Calculations on a NiAl (110) coating on GeO₂ (110) (rutile structure) with r2SCAN+rVV10 with HSE06 band edges yield an electron barrier height of 0.67 eV.